DFT results

r²SCAN+rVV10//rev-vdW-DF2 gives the reaction MoCl5* → MoCl4* + Cl* on Mo(321) precovered with 7.2 Cl per nm² (1.11 nm² cell) (remark: the same calculation in rev-vdW-DF2 missed its lab check on clean surfaces' barriers; the layer rearranges into a higher form than its reference, and a lower one may exist; an adsorbed state may be short-lived; it may split as it lands; the barrier may be too high, as the path starts above the reactants' lowest state; no saddle was found on the path) an energy of the proposed path's top above the separately adsorbed products of 2.33 eV.